First-principles data

Formula, Space group, System, Theory, Remark, Result
Zn(VₓAl₁₋ₓ)₂O₄ (x = 0.375), I4₁/amd, disordered solid solution, r2SCAN+U, -, average magnitude of the local V spin moment (atomic spheres) 1.51 Bohr magnetons
bixbyite In₂O₃, -, zinc dopant on an indium site neighboring a zinc dopant on an indium site, HSE06, -, total spin moment for q = 0 0 Bohr magnetons; total spin moment for q = -2 0 Bohr magnetons
ZrO2, P42/nmc, "(100) surface, ending in ZrO2 over ZrO2, from the bulk band edges", r2SCAN, -, ionization potential 6.0 eV
Mn₂HoGe₂, I4/mmm, "(1 0 3) slab, top layer Mn, then Ge", r2SCAN, -, change in distance of the outermost Mn atoms from the slab midplane on relaxation -0.14 angstrom
ferroelectric LiTaO3, R3c, -, r2SCAN with HSE06 band edges, -, n-type doping limit below the CBM 0.33 eV
LuYO2(O2), Cm, Y vacancy, r2SCAN with HSE06 band edges, further charges may be stable, (-2/-3) charge transition level above the VBM 2.42 eV; (-2/-3) charge transition level below the CBM 3.43 eV
La5Ge6, Cmmm, "Ge migration by the interstitial mechanism, path: the easiest", r2SCAN on a learned potential's paths, -, migration energy 0.21 eV
Au₂CaO₄, I4₁/a, nitrogen dopant on an oxygen site, r2SCAN with HSE06 band edges, -, no. of unpaired electrons for defect charge +1 0.00; no. of unpaired electrons for defect charge 0 1; no. of unpaired electrons for defect charge -1 0.00
alpha-CoC₄N₆, -, "(1 1 0) slab, top layer N, then 2 C, from the bulk band edges", r2SCAN, -, ionization potential 6.5 eV
inverse spinel SnMg₂O₄, Imma, "antimony dopant on a tin site, at the allowed chemical potentials that minimize its formation energy", r2SCAN with HSE06 band edges, further charges may be stable, defect formation energy at the valence band maximum (q = +1) -3.01 eV; defect formation energy at the valence band maximum (q = -1) 5.76 eV
NiSrSi₃, I4mm, "(1 0 1) slab, top layer a half-occupied layer of Sr, then Si and Ni", r2SCAN, -, work function φ 2.5 eV
Al₄Sc₂Sr₆O₁₅, C2, magnesium dopant on a scandium site, r2SCAN with HSE06 band edges, -, "0–0 transition energy for electron capture starting from charge state 0 4.47 eV; reorganization energy for electron capture by the q = 0 defect 1.34 eV; mean phonon energy ħω for electron capture at q = 0 57 meV; S (Huang–Rhys, lower bound) for e⁻ capture at q = 0 23.7; classical barrier height Eb for radiationless electron capture at defect charge 0 1.81 eV; luminescence band maximum for radiative capture of an electron by the defect with charge 0 3.12 eV"